With PBEsol, we obtain for PbSe$_{5}$Sn$_{4}$ (space group I4/mmm, #139) (+2.4% isotropic strain within the (001) plane) a mean in-plane stress, positive in tension of 3.146 GPa.
With PBE, we obtain for cinnabar-phase CdTe (+3% biaxial strain in (10$\bar{1}$0), no Poisson relaxation) a mean in-plane stress, positive in tension of 2.373 GPa.
With PBE, we obtain for emplectite BiCuS$_{2}$ (+2.4% isotropic strain within the (001) plane) (remark: doubtful) a mean in-plane stress, positive in tension of 1.411 GPa.
With PBEsol, we obtain for Ge5SiN8 (space group F-43m) (-3% biaxial strain in the (001) plane) a mean in-plane stress, positive in tension of -15.20 GPa.
With PBEsol, we obtain for ordered Ba$_{0.5}$Sr$_{0.5}$HfO$_{3}$ (space group P4/mmm, #123) (-1.5% isotropic strain within the (001) plane) a mean in-plane stress, positive in tension of -6.538 GPa.
Calculations on AgZn$_{3}$ (space group P$\bar{6}$m2, #187) (+1.2% isotropic strain within the (0001) plane) with optB88-vdW yield a mean in-plane stress, positive in tension of 1.270 GPa.
Calculations on Sr2IrVO6 (space group I4/m) (+3% biaxial strain in the (110) plane) with r2SCAN yield a mean in-plane stress, positive in tension of 9.305 GPa.
Calculations on PdAuSn8 (space group C222) (-3% biaxial strain in the (100) plane) with r2SCAN yield a mean in-plane stress, positive in tension of -3.204 GPa.
With PBE+U, we obtain for CuLaOS (space group P4/nmm, #129) (+1.5% isotropic strain within the (110) plane) (remark: doubtful) a mean in-plane stress, positive in tension of 1.880 GPa.
With PBEsol, we obtain for HfKLaO$_{6}$Ti (space group Pmm2, #25) (-1.2% isotropic strain within the (100) plane) a mean in-plane stress, positive in tension of -4.248 GPa.
Calculations on CrMoN2 (space group Cm) (+2.4% biaxial strain in the (100) plane, other dimensions held) with PBEsol yield a mean in-plane stress, positive in tension of 18.71 GPa.
With SevenNet-l3i5 (machine-learned potential), we obtain for AgOsS$_{3}$ (space group R3c, #161) (+2% isotropic strain within the (0001) plane) a mean in-plane stress, positive in tension of 3.239 GPa.
With PBE, we obtain for TiCoGe (space group P-62m) (+2.4% biaxial strain in the (11-20) plane) (remark: doubtful) a mean in-plane stress, positive in tension of 6.341 GPa.
Calculations on GeSn$_{2}$Te$_{3}$ (space group P$\bar{3}$m1, #164) (+2% isotropic strain within the (0001) plane) with PBEsol yield a mean in-plane stress, positive in tension of 0.842 GPa.
Calculations on GeO$_{6}$Si$_{2}$ (space group C222, #21) (+3% isotropic strain within the (001) plane) with PBE yield a mean in-plane stress, positive in tension of 3.503 GPa.
With PBE, we obtain for ordered Sc$_{0.8}$In$_{0.2}$N (space group I4/m, #87) (-2.4% isotropic strain within the (100) plane) a mean in-plane stress, positive in tension of -10.60 GPa.
Calculations on TaW6 (space group C2/m) (-2.4% biaxial strain in the (001) plane) with r2SCAN yield a mean in-plane stress, positive in tension of -14.26 GPa.
Calculations on SrPb3 (space group Pm-3m) (-3% biaxial strain in the (001) plane) with PBEsol yield a mean in-plane stress, positive in tension of -2.246 GPa.
With PET-OMat-S (machine-learned potential), we obtain for Pb3Sn3S5Se (space group Cm) (-4.5% biaxial strain in the (001) plane, other dimensions held) a mean in-plane stress, positive in tension of -6.844 GPa.
Calculations on InLuO$_{8}$Ta$_{2}$ (space group P2, #3) (+3% biaxial strain in (001), no Poisson relaxation) with r2SCAN yield a mean in-plane stress, positive in tension of 10.46 GPa.
With PBE, we obtain for fergusonite LuO$_{4}$Ta (space group C2/c, #15) (-1.5% isotropic strain within the (010) plane) a mean in-plane stress, positive in tension of -5.933 GPa.
With PBE, we obtain for ordered Sn$_{0.75}$Si$_{0.25}$O$_{2}$ (space group R$\bar{3}$, #148) (+3% isotropic strain within the (10$\bar{1}$0) plane) a mean in-plane stress, positive in tension of 9.921 GPa.
With PBE+D3(BJ), we obtain for Mo3ReS5Se3 (space group No. 156) (-1.6% biaxial strain in the (0001) plane) a mean in-plane stress, positive in tension of -3.120 GPa.
Calculations on CuKN$_{2}$Nb (space group P$\bar{4}$m2, #115) (+1.6% isotropic strain within the (100) plane) with LDA (remark: doubtful) yield a mean in-plane stress, positive in tension of 1.752 GPa.
Calculations on Bi$_{2}$GaTl (space group P4/mmm, #123) (-1% isotropic strain within the (001) plane) with PBEsol yield a mean in-plane stress, positive in tension of -0.668 GPa.
Calculations on B$_{6}$N$_{5}$P (space group Cm, #8) (+1.6% biaxial strain in (001), no Poisson relaxation) with rev-vdW-DF2 yield a mean in-plane stress, positive in tension of 6.234 GPa.
With PBEsol, we obtain for Ga3AsSb2 (space group I-4m2) (+3% biaxial strain in the (001) plane, other dimensions held) a mean in-plane stress, positive in tension of 3.323 GPa.
With LDA, we obtain for ordered GeS$_{0.25}$Te$_{0.75}$ (space group Pm, #6) (+4.5% biaxial strain in (010), no Poisson relaxation) a mean in-plane stress, positive in tension of 2.722 GPa.
Calculations on Al$_{3}$O$_{6}$Y (space group C2/m, #12) (-3.6% isotropic strain within the (001) plane) with r2SCAN yield a mean in-plane stress, positive in tension of -14.12 GPa.
With PET-OMat-S (machine-learned potential), we obtain for Co$_{2}$PdPt (space group Pmmm, #47) (-0.75% isotropic strain within the (001) plane) a mean in-plane stress, positive in tension of -2.506 GPa.
With PBE, we obtain for Pt2ZnAg (space group P4/mmm) (-1% biaxial strain in the (001) plane) a mean in-plane stress, positive in tension of -1.785 GPa.
With PBE, we obtain for Ge$_{3}$Si$_{2}$Sn (space group I$\bar{4}$m2, #119) (-1.5% isotropic strain within the (001) plane) a mean in-plane stress, positive in tension of -1.804 GPa.